First-principles data

SiH2Cl2 adsorbed on bare anatase TiO2(001), coverage 0.78 per nm², reacted: split into SiH2Cl (on O and Ti) and Cl (on Ti), 1 Si-Cl bond opened | rev-vdW-DF2//r2SCAN+rVV10 (remark: not checked against measurements; the real surface's reconstruction is left out; the surface is metastable, as it has a lower form; other products may be lower) | reaction energy for chemisorption from the gas, with reaction at the surface (negative = exothermic) -2.29 eV